DFT results

crystal  case  theory  remark  result
gaseous ScO(OH)  name: hydroxooxoscandium  ωB97M-V//ωB97X-D3(BJ)  -  ΔE for cation relaxation from the neutral equilibrium structure -0.76 eV; anion relaxation energy (E$_{relaxed}$ − E$_{neutral}$ geometry) -0.09 eV
Sc-doped wurtzite GaN with Sc on 16.7% of cation sites  -1% biaxially strained (0001) film, disorder represented by a single Ga$_{40}$Sc$_{8}$N$_{48}$ SQS, concerted polarization flip through the flat-layered hexagonal structure  DFT-r2SCAN  not checked against measurements  activation barrier for ferroelectric switching 498.9 meV per formula unit; relative energy of the reversed state (initial state = 0, dopants not redistributed) 0.5 meV per formula unit
Σ83 (119)[1-10] symmetric tilt grain boundary in rock-salt ZrN  -  DFT-r2SCAN  not checked against measurements; the cut leaves faces that lie above the crystal's plain ones  separation work 1.56 J/m2
Si(111) with 100% of its topmost atoms present as Si–H (one H each)  band of the rock of CH3 bonded to Si (mixed with the antisymmetric Si-C stretch of CH3 bonded to Si; the 2nd highest in wavenumber of 3 such; 2 modes per cell) at the reacting site after the step Si-H* + SiMe3(NMe2) → Si-SiMe3* + HNMe2, in-plane cell area of 1.2 nm²  DFT-PBEsol  not checked against measurements; the product may have lower forms  IR intensity per cell with the field normal to the surface 0.0 km/mol
an isolated pair of neutral Be and I atoms  lowest electronic state found  scalar-relativistic r²SCAN  the basis may hold a barely bound electron too tightly  E$_{HOMO}$ at R = 0.3 Å -1.00 eV
α-cristobalite SiO$_{2}$(101) slab with single (Q3) silanols at a coverage of 4.9 nm⁻²  Nb atom (bonded to 5 Cl, and to O of the surface) of intact adsorbed NbCl5, adsorbate coverage of 0.61 per nm²  HSE06 ΔSCF on r²SCAN+rVV10 geometries  not checked against measurements; less sure for a transition metal in a compound  ΔBE(Nb 3d5/2) vs. gas-phase NbCl$_{5}$ (reference Nb bonded to 5 Cl) -0.73 eV
gas-phase reaction Al(dmap)3 + H2O → Al(OH)(dmap)2 + Hdmap  dmap: 1-dimethylamino-2-propoxo  transition-state theory on r²SCAN-D4//PBE0-D3(BJ)  not checked against measurements; the barrier from the reactants' complex may be much higher  log10(k$_{obs}$/s⁻¹) under pseudo-first-order conditions, 100 Pa co-reactant, 200 °C -0.4; log10(k$_{obs}$/s⁻¹) under pseudo-first-order conditions, 100 Pa co-reactant, 300 °C -0.1; log10(k$_{obs}$/s⁻¹) under pseudo-first-order conditions, 100 Pa co-reactant, 400 °C 0.2
amorphous In-Ga-Zn-O (In:Ga:Zn = 2:1:1)  O atom (bonded to 2 In and 1 Ga; 3.78 Å from the defect) at an O vacancy (charge +2; the missing O was bonded to 2 In and 1 Ga; nearest metals In at 2.2 Å, Ga at 2.7 Å, Zn at 2.7 Å, In at 2.7 Å and Zn at 3.0 Å)  DFT-r2SCAN  such values missed their lab check; a learned potential made the glass  ¹⁷O QCC (C_Q) 6.06 MHz; electric field gradient asymmetry parameter 0.41
H-transfer step from adsorbed CH$_{3}$CCH$_{3}$ to the W(110) surface, CH$_{3}$CCH$_{3}$* → CH$_{3}$CCH$_{2}$* + H*  -  harmonic transition-state theory on rev-vdW-DF2  this method missed its lab check on barriers  log10(k$_{f}$/s⁻¹) at 200 °C 13.0; log10(k$_{f}$/s⁻¹) at 300 °C 13.1; log10(k$_{f}$/s⁻¹) at 400 °C 13.1; log10 of the reverse rate coefficient in s⁻¹ per surface site at 300 °C, for unit coverages of the reacting species 2.1
an SnS-type monolayer of SnSe  at +2% strain along the armchair axis with the other axis held, relaxed from a polar start  DFT-PBEsol  not checked against measurements  valence band edge referenced to the upper vacuum level -4.265 eV; vacuum-aligned CBM (top-side vacuum reference) -3.576 eV
Nb-doped In$_{2}$O$_{3}$ (Ia-3, 9.5×10²⁰ cm⁻³, 3.12% of In sites substituted)  periodic neutral impurity centers of point group 2, first coordination shell of 6 O, pristine r2SCAN lattice vectors, non-SOC calculation  LAK on r²SCAN geometries  the same calculation in HSE06 missed its lab check; another form is close in energy, and other methods may prefer it  calculated band-gap change ΔE$_{g}$ for jellium electron doping of the pure host to the same carrier concentration -0.015 eV; upward shift of the absorption onset energy (pristine host, same electron density, uniform neutralising background) 1.671 eV; m*$_{e}$,opt of the undoped host at matched carrier density with jellium compensation 0.462 m₀; intraband plasma frequency of the pure host at equal electron doping with a homogeneous neutralizing background 2.39 eV
H$_{3}$PO$_{4}$-mediated Ti–O bond scission in the TiO$_{2}$ model cluster TiF$_{3}$-OTi(OH)$_{3}$ in water  3 additional explicit waters, etchant concentration 1 mol/L, via initial coordination of the entering group to the metal  ωB97M-V/C-PCM//B3LYP-D4  this method missed its lab check; the change with temperature is unreliable; the metal has fewer neighbors than in many solids, so may react far more easily than its film; the metal may hold too few waters; ωB97M-V's barriers on metals are below measured ones; forms with a further bridge, which can be much lower, were left out  log10(k$_{Eyring}$/s⁻¹) per bond at 80 °C with 1 mol/L etchant 6.4; log10(k$_{Eyring}$/s⁻¹) per bond at 160 °C with 1 mol/L etchant 7.7